## bismuth zinc titanate [Cm, No. 8]
r2SCAN+SOC results
electrical conductivity per relaxation time σ/τ of the undoped material in its most conductive direction at 900 K: 0.0013 ×10¹⁸ per Ω m s
σ2/τ (undoped, 900 K): 0.0011 ×10¹⁸ per Ω m s
undoped σ/τ along the least conducting axis at 900 K: 0.00069 ×10¹⁸ per Ω m s

## SrMn2P2 [I4/mmm], at 600 K
r²SCAN results
lattice thermal conductivity κL in the a direction: 2.9 W/m-K
κph ∥ b: 2.9 W/m-K
c-axis lattice thermal conductivity: 1.4 W/m-K